Simulation summary

compound & symmetry & system & method & volume per atom [Å³ per atom] \\
\hline
SnSi$_2$Ge$_3$N$_8$ & No. 6 & - & HSEsol+SOC & 12.1 \\
TaV$_3$Ge$_2$C$_2$ & No. 156 & - & DFT-PBEsol & 12.2 \\
InGa$_3$AsBi$_3$ & No. 38 & -0.5% biaxial strain parallel to (001) & DFT (LDA) & 29.5 \\
Sn$_2$Si$_2$Ge & No. 160 & - & optB88-vdW & 27.4 \\
Rb$_2$InScS$_4$ & No. 10 & - & optPBE-vdW & 25.5 \\
In$_4$AlSb$_5$ & No. 119 & - & PET-OMat-S+D3(BJ) (machine-learned potential) & 33.8 \\
AlB$_3$N$_4$ & No. 215 & -3% uniaxial strain parallel to [111] & PET-OMAD-S (machine-learned potential) & 6.8 \\
SrCaO$_2$ & No. 115 & - & AM05 & 19.5 \\
chalcopyrite CdSnSb$_2$ & - & +2.4% biaxial strain parallel to (100) & SG4 & 34.7 \\
CaMg & Cmmm & - & MEAM (force field) & 30.4 \\
WSeTe & No. 164 & - & rVV10 & 24.0 \\
CsRb$_2$Br$_3$ & No. 164 & - & DFT (LDA) & 39.0 \\
CsRbTe$_2$ & No. 26 & +2% biaxial strain parallel to (001) & DFT-r2SCAN & 44.5 \\
LuWN$_3$ & No. 11 & - & MS0 & 14.8 \\
CdI2-type NiO$_2$ & - & - & HSE06+D3 & 10.1 \\
MgZnSSe & P-4m2 & +1% biaxial strain in the (001) plane & DFT-PBEsol & 22.6 \\